Calculated properties

Compound	Functional	Hirshfeld charge on the Sc in the first product [e]	O-H distance (new bond in the second product) [Å]	O-H Mayer bond order (new bond in the second product)	Hirshfeld charge on the O in the second product [e]
gas-phase abstraction Sc(MeCp)3 + OH → Sc(cyclo[C(CH2)CHCHCHCH])(MeCp)2 + H2O	ωB97X-D3(BJ)	0.38	0.96	1.00	-0.33